Relaxed structures from a DFT study of the reaction Ta(CH3)3Cl2* + H* → Ta(CH3)3Cl* + HCl* on Si-terminated TaSi2(10-12) precovered with 13.8 H per nm²

They can include metastable forms and reference structures, such as a clean host or a free molecule. Learned potentials proposed many of the starting structures, and made any amorphous part.

A slab (H21Si60Ta27), relaxed in rev-vdW-DF2 with the first 45 atoms held:
108
Lattice="14.3049 0 0 -4.6427 10.6756 0 0 0 27.5" pbc="T T F"
Si 10.787 1.638 6
Si 6.519 2.264 6.038
Si -0.298 5.197 6
Si 9.74 5.822 6.038
Si 2.923 8.755 6
Si -1.344 9.381 6.038
Si 13.721 0.529 6.488
Si 2.636 4.087 6.488
Si 5.857 7.646 6.488
Ta 8.317 0.564 6.88
Si 4.068 1.101 6.86
Ta 11.538 4.123 6.88
Si 7.289 4.66 6.86
Ta 0.454 7.681 6.88
Si 10.509 8.218 6.86
Ta 0.257 3.004 7.31
Ta 3.478 6.563 7.31
Ta 6.698 10.121 7.31
Ta 1.67 0.107 7.74
Ta 4.891 3.665 7.74
Ta 8.112 7.224 7.74
Si 9.069 3.049 7.759
Si -2.015 6.607 7.759
Si 1.205 10.166 7.759
Si 12.182 1.921 8.132
Si 1.098 5.48 8.132
Si 4.319 9.038 8.132
Si 6.761 2.045 8.581
Si 2.493 2.671 8.62
Si 9.981 5.604 8.581
Si 5.714 6.229 8.62
Si -1.103 9.162 8.581
Si 8.935 9.788 8.62
Si 9.695 0.936 9.069
Si -1.389 4.494 9.069
Si 1.831 8.053 9.069
Si 0.042 1.508 9.442
Si 3.263 5.067 9.442
Si 6.483 8.625 9.442
Ta 4.291 0.971 9.461
Ta 7.512 4.53 9.461
Ta 10.733 8.088 9.461
Ta 10.536 3.411 9.891
Ta -0.548 6.97 9.891
Ta 2.672 10.528 9.891
Ta 11.95 0.522 10.306
Si 5.047 3.482 10.322
Ta 0.871 4.057 10.3
Si 8.256 6.991 10.322
Si -2.813 10.61 10.318
Ta 4.074 7.635 10.354
Si 8.182 2.291 10.702
Si 11.398 5.837 10.66
Si 0.32 9.401 10.69
Si 12.779 3.067 11.145
Si 5.958 6.013 11.237
Si 1.685 6.636 11.175
Si 9.195 9.606 11.208
Si 4.935 10.168 11.154
Si 2.719 2.496 11.451
Si 8.948 4.891 11.627
Si 5.687 1.361 11.67
Si -2.208 8.468 11.655
Ta 3.507 5.016 12.031
Ta 6.781 8.498 12.013
Ta 0.255 1.42 12.053
Si 10.335 1.929 12.066
Si -0.701 5.443 12.091
Si 2.537 9.003 12.07
Ta 3.397 0.157 12.424
Ta 6.625 3.747 12.379
Ta 9.681 7.359 12.514
Ta 11.201 4.41 12.839
Si 12.102 0.488 12.929
Ta 7.966 0.855 12.878
Ta 0.036 7.959 12.91
Si 0.974 3.821 12.959
Si 4.487 7.462 12.989
H 8.235 8.407 13.342
Si 4.323 2.994 13.42
Si 7.223 6.151 13.432
Si -3.711 10.008 13.397
Si -2.306 6.744 13.486
Si 1.018 10.306 13.494
Si 1.625 6.052 13.572
H 0.764 1.078 13.774
Si 12.983 2.76 13.825
H 3.919 4.693 13.791
Si 5.378 10.042 13.775
H 8.838 6.349 13.912
H -2.136 10.17 13.968
H 4.314 0.511 14.084
Si 8.484 3.266 14.089
H 5.907 3.488 14.084
H 10.653 7.555 14.165
H 10.018 3.818 14.263
H 3.826 7.852 14.3
H 8.853 1.628 14.381
H 11.812 5.353 14.438
H -1.239 7.539 14.434
H 0.803 8.941 14.44
H 6.735 0.394 14.454
H 3.859 2.667 14.803
H 6.749 6.416 14.836
H -4.186 9.78 14.8
H 5.616 9.634 15.212
H -0.966 2.475 15.266
H 8.282 3.537 15.557
